Ta6Mo (001) in C2/m, 21.7 Å thick
functional: RPBE
remark: doubtful: it includes the strain energy of another functional's geometry
specific surface energy: 2.76 J/m²